1. ZrMoSe2Te2 (P2/m): rVV10 calculated band gap 0.00 eV
2. TaMnIrAl (F-43m): DFT (LDA) compression modulus 268 GPa
3. NaCd<sub>2</sub>AlS<sub>4</sub> (I-42m): vdW-DF3-opt2 compression modulus 49 GPa
4. ZnIn<sub>2</sub>SnSb<sub>4</sub> (I-42m): DFT (LDA) lowest ω<sub>opt</sub>(Γ) (< 0 if imaginary) 41.66 1/cm
5. SrSc<sub>2</sub>O<sub>4</sub> (Cmcm): r²SCAN+rVV10 (remark: doubtful: it includes the strain energy of another functional's geometry) formation enthalpy -3.69 eV per atom
6. BeZnS<sub>2</sub> (I-42d): SG4 θ<sub>D</sub>^el 477.2 K
7. Sc3AlAsS3 (Immm): DFT (LDA) DOS within ~0.4 eV of E<sub>F</sub> 0.412 states/eV per atom, formation energy referenced to the I4/mmm phases of Sc<sub>4</sub>AsS<sub>3</sub> and Al<sub>4</sub>AsS<sub>3</sub> 46.51 meV per atom
8. CdCN<sub>2</sub> (R-3m), -1.5% uniaxial deformation along [11-20]: HISS calculated band gap 4.18 eV
9. LaNiSiN (P4/nmm): PET-OMAD-S (machine-learned potential) atomic volume 15.1 Å^3/atom
10. VTa<sub>2</sub> (I4/mmm): vdW-DF3-opt1 DOS within ~0.2 eV of E<sub>F</sub> 1.515 states/eV per atom, Fermi velocity averaged over the Fermi surface 4.025 10⁵ m/s
11. RuTi2 (I4/mmm): PET-OMAD-S (machine-learned potential) second-order elastic constant C<sub>44</sub> 74.07 GPa, ν<sub>VRH</sub> 0.280, longitudinal wave speed c<sub>L</sub> in a polycrystal 5.995 km s⁻¹, polycrystalline shear wave velocity 3.316 km s⁻¹, θ<sub>D</sub>^el 448.5 K
12. K<sub>2</sub>MgH<sub>3</sub>F (Immm), (001)-plane biaxial strain: +1%: DD-PBE0 calculated band gap 6.34 eV
13. Ba<sub>2</sub>SrCaSe<sub>4</sub> (Cmmm): SCAN+rVV10 atomic volume 32.5 Å^3/atom
14. PbHg<sub>4</sub>Se<sub>2</sub>Te<sub>3</sub> (R3m): AM05 formation enthalpy -0.17 eV per atom
15. Pt3Rh (Pm-3m), on the lattice of Mn3Rh: DFT-PBEsol lowest ω<sub>opt</sub>(Γ) (< 0 if imaginary) 226.9 1/cm
16. L12 FePd3 (Pm-3m), at 7.5 GPa: DFT-r2SCAN lowest ω<sub>opt</sub>(Γ) (< 0 if imaginary) 143.0 1/cm
17. BaSrAg<sub>2</sub>Zn<sub>2</sub> (P-3m1): DFT-r2SCAN formation enthalpy -0.26 eV per atom
18. Mg<sub>4</sub>ZnGa (P4/mmm): rev-vdW-DF2 (remark: doubtful) DOS within ~0.2 eV of E<sub>F</sub> 0.340 states/eV per atom
19. 4H-SiC: DFT-r2SCAN unit-cell edge length a 3.077 angstrom, lattice parameter c 10.07 angstrom, crystal density 3.225 g/cc, average nearest-neighbor distance 1.884 angstrom, minimum pair distance r<sub>min</sub> around Si sites 1.883 angstrom; vs measured: a = 3.073, c = 10.05 Å (4H), density = 3.21 g/cm³ (4H)
20. HfThCl<sub>8</sub> (I-4m2): DFT-r2SCAN crystal density 4.563 g/cc, average nearest-neighbor distance 2.597 angstrom, unit-cell edge length a 8.234 angstrom, lattice parameter c 7.451 angstrom, average distance d<sub>avg</sub> from Th to the 8 nearest atoms 2.834 angstrom, average distance d<sub>avg</sub> from Hf to the 8 nearest atoms 2.639 angstrom
21. Fr<sub>2</sub>WOCl<sub>5</sub> (I4mm), (001)-plane biaxial strain: +3%: DFT-r2SCAN (remark: doubtful: two programs disagree under PBEsol) min. W–1NN distance 1.702 angstrom, maximum first-shell bond length around tungsten 1.702 angstrom
22. Mg<sub>3</sub>HgSSe<sub>3</sub> (Amm2): DFT-r2SCAN atomic volume 26.1 Å^3/atom
23. YPtP (P-6m2): PET-OMat-S (machine-learned potential) atomic volume 19.2 Å^3/atom
24. InAlPSb (Pmm2), (001) in-plane biaxial strain of -3%, no out-of-plane cell relaxation: r²SCAN0 calculated band gap 1.68 eV